DFT results

| compound | space group | case | measured | functional | remark | result |
|---|---|---|---|---|---|---|
| Pt2DySi2 | I4/mmm | - | - | r2SCAN+rVV10 | - | heat of formation -1.10 eV atom⁻¹ |
| Ti5Si3 | P63/mcm | (11-22) surface | Ti5Si3 (P63/mcm): work function 3.71 eV | r2SCAN meta-GGA | - | work function 3.91 eV |
| CrB-type AlHf | Cmcm | - | - | r2SCAN meta-GGA | - | cell volume per atom 18.8 A^3/atom |
| Mo3ThRb2O12 | C2/c | - | - | an optimally tuned hybrid (PBE-based) | - | optimally tuned αSR 24.3 %; position variance ⟨r²⟩ − ⟨r⟩² of the tuning Wannier function 1.15 Å² |
| copper diselenide | Pa-3 | - | superconducting temperature 2.4 K (pyrite, synthesized under high pressure) | isotropic Eliashberg theory in PBEsol | - | isotropic Eliashberg Tc 2.9 K |
| silver aluminium oxide | P63/mmc | temperature: 300, carriers: electrons, doping: 19 | - | r2SCAN meta-GGA | - | electron drift mobility along the second-best axis at T = 300 K from AMSET 41 cm² V⁻¹ s⁻¹; relative contribution of polar optical phonons to electron scattering in the pure crystal at 300 K 77 %; intrinsic electron–polar-phonon scattering rate at 300 K 32.5 per ps; AMSET-calculated mobility at 300 K for an electron concentration of 10¹⁹ cm⁻³ 50 cm² V⁻¹ s⁻¹; electrical conductivity at an electron concentration of 10¹⁹ cm⁻³ and 300 K (AMSET) 80 S/cm; AMSET power factor at 300 K and optimal electron doping along the most favourable axis 9.3 μW/(cm K²) |
| Y4Ga2O9 | P21/c | (20-1) surface | - | r2SCAN meta-GGA | - | surface energy per unit area 1.20 J m-2 |
| chalcopyrite BeSiAs2 | - | - | - | HSE06 hybrid DFT | - | heat of formation -0.29 eV atom⁻¹ |
| HgZn3O4 | Pmn21 | - | - | r2SCAN meta-GGA | - | bulk elastic modulus 134 GPa |
| Ag2InGaTe4 | I-4 | - | - | HSE06 with spin-orbit coupling where it matters, at 300 K | - | m*_DOS,e (HSE06) 0.09 m0 |
| LuSeO3Cl | Pnma | - | - | Boltzmann equation in r2SCAN | - | off-diagonal fraction κOD/κL at 300 K (BTE, r2SCAN) 9.60 %; lattice thermal conductivity anisotropy ratio κ_max/κ_min at 300 K (BTE, r2SCAN) 3.05; 300 K lattice thermal conductivity (LTC) in the lowest-κ direction from r2SCAN Boltzmann transport calculations 1.24 W/mK; average phonon linewidth-to-frequency ratio at 300 K from the Boltzmann transport equation with r2SCAN 2.52 %; directionally averaged lattice thermal conductivity κL at 300 K from the r2SCAN phonon BTE 2.40 W/mK; direction-averaged κL (r2SCAN, 300 K, 20 nm grains) 1.35 W/mK |
| W2Y2O7 | I41/a | - | - | r2SCAN+U | - | shear modulus of elasticity 91 GPa; Young's modulus (Y) 238 GPa |
| InMoZr2 | Fm-3m | - | - | r2SCAN meta-GGA | - | shear modulus of elasticity 37 GPa; Young's modulus (Y) 101 GPa |
| copper cobaltite | I41/amd | - | - | r2SCAN+U | - | theoretical density 6.34 g cm⁻³; E_hull (compound itself excluded from the hull) 21 meV/atom |
| SnPd2Ba | Pnma | (110) face | - | r2SCAN meta-GGA | - | work function 3.24 eV |
| AlCo3O6 | R3 | - | - | r2SCAN+U | - | cell volume per atom 8.5 A^3/atom |
| BiSnSm | Cmcm | (131) face | - | r2SCAN+rVV10 | - | work function 4.02 eV |
| Ti6Ga2C | P4/mmm | - | - | r2SCAN meta-GGA | - | ratio of the second-largest to the largest principal plasma energy 1; integrated solar absorptance A_sol of an optically flat surface 47 %; luminous transmittance in daylight (10 nm film) 20 %; −Re(ε)/Im(ε) at a wavelength of 633 nm 0.00; reflectivity at 633 nm 51 %; absolute reflectance anisotropy between polarizations at 633 nm 0 points |
| Cu2ZnSiTe2Se2 | C2 | temperature: 600, bands: hse06, doping: 19 | - | Boltzmann transport at a constant relaxation time (r2SCAN's bands fitted to HSE06's, with spin-orbit coupling) | - | S (ne = 10¹⁹ cm⁻³, T = 600 K, constant τ) -272 μV K⁻¹; conductivity mass of electrons (n = 10¹⁹ cm⁻³, T = 600 K) 0.23 m0; electron Fermi-surface complexity factor (carrier density 10¹⁹ cm⁻³, T = 600 K) 2.3; maximum n-type power factor at 600 K (τ = 10 fs) 15.8 μW/(cm K²); maximum n-type power factor along the best axis at 600 K (τ = 10 fs) 17.8 μW/(cm K²); n-type PF_best/PF_worst at 600 K and the optimal doping for the best axis 1.5 |
| ErLi3I6 | C2 | - | - | r2SCAN+rVV10 | without LO-TO splitting | top zone-centre optical mode 255 1/cm |
| In2Se5 | C2/m | - | - | HSE06 hybrid DFT | - | calculated energy band gap 1.44 eV |
| Fe2Mn13 | P-1 | (001) face | - | r2SCAN meta-GGA | - | surface energy per unit area 1.58 J m-2 |
| Na2HgGeTe4 | I-42m | - | - | r2SCAN with independent particles and HSE06's gap, at long wavelengths | - | long-wavelength birefringence in the independent-particle approximation 0.408; independent-particle refractive index in the long-wavelength limit 3.11 |
| Pd3La2Si | Pmm2 | (102) face | - | r2SCAN meta-GGA | - | surface energy per unit area 0.93 J m-2 |
| Zn4CdO5 | I-4m2 | - | - | HSE06 hybrid DFT | - | calculated energy band gap 1.89 eV |
| lacunar spinel Ta4GaSe8 | - | (210) face | - | r2SCAN meta-GGA | - | work function 4.46 eV |
| Ho3N2 | P-3m1 | - | - | anisotropic Eliashberg theory in r2SCAN | - | anisotropic Eliashberg Tc (r2SCAN, with any spin-orbit correction) 0.0 K |
| Ti2ScN2 | C2/m | (101) face | - | r2SCAN meta-GGA | - | surface energy per unit area 1.84 J m-2 |
| InMg2CuS4 | Pmn21 | - | - | r2SCAN+rVV10 | - | pressure derivative of the average refractive index (dn/dP) -0.25 10⁻³ per GPa; stress-optical constant C_max 26.14 per TPa; maximum M2 (longitudinal acoustic mode) 7.90 10⁻¹⁵ s³/kg; maximum n⁷p²/(ρv) for Brillouin scattering 86.1 10⁻⁹ m² s/kg |
| lanthanum stannate pyrochlore | - | - | - | AMSET (on r2SCAN's bands) | - | electron drift mobility in the photodiode 85.1 cm² V⁻¹ s⁻¹; μp in the photodiode 7.4 cm² V⁻¹ s⁻¹ |
| Ir3Sc4 | R-3m | - | - | r2SCAN+D4 | - | width of the photon-energy range with indefinite permittivity 0.00 eV; C* 17; L* 79; color coordinate a* -1; colour coordinate b* 17; smallest principal value of ħω_p 3.61 eV |
| rubidium tetrafluoroaluminate | Pmmn | - | - | HSE06 hybrid DFT | - | calculated energy band gap 9.58 eV |